With r2SCAN meta-GGA, we obtain for a neutral Fe(Ga) center in Sc3FeGa3Sn2 [P-62m] (27-atom cell) (remark: doubtful) a mean outward shift of the defect site's first shell of neighbours of -0.013 Å and a largest shift of a host atom of 0.120 Å.